Simulation summary

Ag2HgGaF6 [C2/m, #12] / r²SCAN / mass density 7.380 g/cc / unit-cell edge length a 7.439 Å / b lattice parameter 7.673 Å / lattice parameter c 5.151 Å / lattice angle β of the conventional cell 113.3 deg / mean bond length between the Hg site and its 2 nearest neighbours 2.462 Å
Pb3Zn3Te4Se2 [P1, #1] / rVV10 / mass density 6.100 g/cc / average nearest-neighbour interatomic distance 2.702 Å / unit-cell edge length a 7.450 Å / b lattice parameter 7.453 Å / lattice parameter c 8.748 Å / mean bond length at the Se site for 3-fold coordination 2.642 Å
Ag2ScGaSe4 [I-4] / HSE / mass density 5.054 g/cc / average nearest-neighbour interatomic distance 2.503 Å / unit-cell edge length a 6.032 Å / lattice parameter c 11.67 Å / mean bond length between the Sc site and its 4 nearest neighbours 2.578 Å
Rb2AuBr [Fm-3m] / GGA-PBEsol / mass density 5.509 g/cc / average nearest-neighbour interatomic distance 3.526 Å / unit-cell edge length a 8.143 Å / mean bond length between the Rb site and its 8 nearest neighbours 3.526 Å